Calculated properties

Calculations on Ti$_2$VSe$_6$ (C2/m, no. 12) with rVV10 yield a lattice constant a of 16.23 Å, a b of 3.516 Å, a unit-cell parameter c of 7.493 Å, a D$_{calc}$ of 5.078 g/cc, an average nearest-neighbour interatomic distance of 2.556 Å and an angle β between the conventional lattice vectors a and c of 108.4 degrees.